Calculated properties

[PBE] tetragonal TiNiCu (space group I4mm, #107): crystal density = 7.24 g/cm^3, energy relative to competing phases = -29 meV atom⁻¹, cohesive energy per atom = 4.84 eV per atom, D(EF) = 0.49 per eV per atom
[r2SCAN] cubic GdAg3 (space group Pm-3m, #221): crystal density = 9.38 g/cm^3, energy relative to competing phases = 184 meV atom⁻¹, cohesive energy per atom = 3.17 eV per atom, D(EF) = 0.57 per eV per atom
[PBE] orthorhombic Cs3BO3 (space group Cmcm, #63): crystal density = 4.09 g/cm^3, energy relative to competing phases = -112 meV atom⁻¹, cohesive energy per atom = 4.41 eV per atom
[r2SCAN] hexagonal UIrAl (space group P-62m, #189): crystal density = 13.34 g/cm^3, cohesive energy per atom = 6.20 eV per atom, D(EF) = 0.60 per eV per atom
[PBE] orthorhombic Hf3Ir3Ge2 (space group Cmcm, #63): crystal density = 14.64 g/cm^3, energy relative to competing phases = 130 meV atom⁻¹, cohesive energy per atom = 6.80 eV per atom, D(EF) = 0.65 per eV per atom
[r2SCAN] rock-salt PbTe: crystal density = 7.96 g/cm^3, energy relative to competing phases = -297 meV atom⁻¹, cohesive energy per atom = 3.05 eV per atom [experiment: density 8.2 g/cm³ (altaite), cohesive energy 465 kJ/mol (heats of formation)]
[r2SCAN] monoclinic Li6BN3 (space group Cm, #8): crystal density = 1.94 g/cm^3, cohesive energy per atom = 3.69 eV per atom
[r2SCAN+rVV10] triclinic TaS8 (space group P1, #1): crystal density = 3.21 g/cm^3, energy relative to competing phases = 72 meV atom⁻¹, cohesive energy per atom = 4.02 eV per atom
[r2SCAN+U] monoclinic CsFeMoF6 (space group C2, #5): crystal density = 3.28 g/cm^3, energy relative to competing phases = 139 meV atom⁻¹
[r2SCAN] tetragonal PtIn4 (space group I41/amd, #141): crystal density = 8.89 g/cm^3, energy relative to competing phases = 24 meV atom⁻¹, cohesive energy per atom = 3.40 eV per atom, D(EF) = 0.41 per eV per atom
[r2SCAN] ZnMn2O3 (space group P-4m2): crystal density = 4.96 g/cm^3, energy relative to competing phases = 3 meV atom⁻¹, cohesive energy per atom = 4.55 eV per atom
[r2SCAN] tetragonal TlCo4S4 (space group I4/m, #87): crystal density = 5.57 g/cm^3, energy relative to competing phases = 105 meV atom⁻¹, cohesive energy per atom = 4.01 eV per atom, D(EF) = 0.18 per eV per atom
[r2SCAN] tetragonal DyZnSb2 (space group P4/nmm, #129): crystal density = 8.01 g/cm^3, energy relative to competing phases = 159 meV atom⁻¹, D(EF) = 0.41 per eV per atom
[r2SCAN] ZrCd3 (space group Pm-3m): crystal density = 8.43 g/cm^3, cohesive energy per atom = 2.36 eV per atom, D(EF) = 0.76 per eV per atom
[r2SCAN] hexagonal CoPd3Pt2 (space group P-62m, #189): crystal density = 14.55 g/cm^3, energy relative to competing phases = 84 meV atom⁻¹, cohesive energy per atom = 4.74 eV per atom, D(EF) = 1.03 per eV per atom
[r2SCAN+rVV10] rhombohedral Li5BiS4 (space group R-3m, #166): crystal density = 3.41 g/cm^3, cohesive energy per atom = 3.53 eV per atom
[r2SCAN+U] SrLaMnO4 (space group I4mm): crystal density = 6.07 g/cm^3, energy relative to competing phases = 1 meV atom⁻¹, D(EF) = 0.15 per eV per atom
[r2SCAN] hexagonal RhPtGe (space group P-62m, #189): crystal density = 13.83 g/cm^3, cohesive energy per atom = 5.39 eV per atom, D(EF) = 0.65 per eV per atom
[PBE] monoclinic SrZnB2O5 (space group C2, #5): crystal density = 3.79 g/cm^3, energy relative to competing phases = 25 meV atom⁻¹, cohesive energy per atom = 5.83 eV per atom
[r2SCAN] austenitic Ni2MnGa: crystal density = 8.37 g/cm^3, energy relative to competing phases = 11 meV atom⁻¹, cohesive energy per atom = 4.22 eV per atom, D(EF) = 0.81 per eV per atom [experiment: density 8.13 g/cm³ (single crystal)]
[r2SCAN] rhombohedral K2Zr(BO3)2 (space group R-3m, #166): crystal density = 3.37 g/cm^3, energy relative to competing phases = -33 meV atom⁻¹, cohesive energy per atom = 6.19 eV per atom
[PBE] orthorhombic AgVO3 (space group Cmmm, #65): crystal density = 1.19 g/cm^3, energy relative to competing phases = 43 meV atom⁻¹, cohesive energy per atom = 5.11 eV per atom [experiment: AgVO3 (orthorhombic): density 5200 kg/m³]
[r2SCAN+U] Li2NiMnO4 (space group Imma): crystal density = 4.62 g/cm^3, energy relative to competing phases = 37 meV atom⁻¹
[r2SCAN+rVV10] UPH (space group P-6m2): crystal density = 9.47 g/cm^3, cohesive energy per atom = 4.88 eV per atom, D(EF) = 0.077 per eV per atom